[BLYP] tetragonal silver gallium disulfide: lattice constant a = 5.901 Å, c lattice constant = 10.838 Å [measured: a = 5.755, c = 10.28 Å (chalcopyrite, 298 K)]